Within CCSD(T)-corrected RPA+rSE//r2SCAN+rVV10, dried amorphous SiO2 with strained, exposed Si sites, 1.4 free OH/nm² and adsorbed NH3 (adsorbed without dissociation, 0.69/nm²) (remark: this method missed its lab check; one small patch, and a learned potential made the glass; the surface is metastable, as it has a lower form) is found to have an adsorption energy E_ads (negative = exothermic) of -1.55 eV.